Calculated properties

formula, symmetry, theory, result
cubic CuSeS, #198, r2SCAN meta-GGA, crystal density 5.47 g/cc; energy above the convex hull of competing phases 58 meV per atom; cohesive energy per atom 3.26 eV atom⁻¹; N(E_F) 0.53 per eV per atom
cubic Co3Zn, #221, r2SCAN meta-GGA, crystal density 8.80 g/cc; energy above the convex hull of competing phases 94 meV per atom; cohesive energy per atom 3.85 eV atom⁻¹; N(E_F) 0.93 per eV per atom
orthorhombic Be2GeN2, #36, r2SCAN meta-GGA, crystal density 3.72 g/cc; energy above the convex hull of competing phases 190 meV per atom; cohesive energy per atom 4.94 eV atom⁻¹
Ni2GaAl, P-6m2, r2SCAN meta-GGA, crystal density 6.43 g/cc; energy above the convex hull of competing phases 83 meV per atom; cohesive energy per atom 4.38 eV atom⁻¹; N(E_F) 0.36 per eV per atom